Simulation summary

Sc2GeO5 in C2/c was studied in r2SCAN meta-GGA, where its C46 equals 12.4 GPa.
Within r2SCAN+rVV10, Au2 Cs3 P2 Rb1 in Pm is found to have a C46 of 5.5 GPa.
Within r2SCAN meta-GGA, Al5 Ca1 Cu2 in Immm is found to have a C44 of 59.8 GPa, a C55 of 54.5 GPa and a C66 of 69.9 GPa.
Within r2SCAN meta-GGA, GdTl in P4/mmm is found to have a C11 of 67.3 GPa, a C12 of 52.2 GPa, a C13 of 47.3 GPa, a C33 of 89.7 GPa, a C44 of 41.0 GPa and a C66 of 29.6 GPa.
LuNiGe2 in Cmcm was studied in r2SCAN meta-GGA, where its C11 equals 151 GPa, its C12 equals 86.8 GPa, its C13 equals 77.5 GPa, its C22 equals 169 GPa, its C23 equals 125 GPa and its C33 equals 143 GPa.
Cu2 Mn3 O8 in C2/m was studied in r2SCAN+U, where its C44 equals 64.8 GPa, its C55 equals 82.7 GPa, its C66 equals 70.7 GPa, its C15 equals 5.0 GPa, its C25 equals -10.2 GPa and its C35 equals -42.4 GPa.
Li4AlSbO6 in C2 was studied in r2SCAN meta-GGA, where its C11 equals 296 GPa, its C12 equals 74.0 GPa, its C13 equals 23.9 GPa, its C22 equals 295 GPa, its C23 equals 23.2 GPa and its C33 equals 219 GPa.
ZrMoO4 in C2/m was studied in r2SCAN+U, where its C46 equals 9.9 GPa.
ZrIrGe in P-62m was studied in r2SCAN meta-GGA, where its C11 equals 357 GPa, its C12 equals 144 GPa, its C13 equals 135 GPa, its C33 equals 328 GPa and its C44 equals 98.7 GPa.
Bi8 La4 Zn3 in I-42m was studied in r2SCAN+rVV10, where its C11 equals 116 GPa, its C12 equals 28.5 GPa, its C13 equals 39.9 GPa, its C33 equals 64.2 GPa, its C44 equals 36.1 GPa and its C66 equals 22.8 GPa.
Within r2SCAN meta-GGA, HfTiAs2 in P63mc is found to have a C11 of 198 GPa, a C12 of 81.4 GPa, a C13 of 95.4 GPa, a C33 of 219 GPa and a C44 of 120 GPa.
Ge1 Ni1 Tb1 in Pnma was studied in r2SCAN meta-GGA, where its C11 equals 170 GPa, its C12 equals 57.0 GPa, its C13 equals 72.7 GPa, its C22 equals 214 GPa, its C23 equals 97.5 GPa and its C33 equals 173 GPa.